{"formula": "ScInN2", "sg": "C2/m", "xc": "GGA-PBEsol", "distance from scandium to the closest atom in its first coordination shell [angstrom]": 2.221, "d_max from Sc to its first coordination shell [angstrom]": 2.303}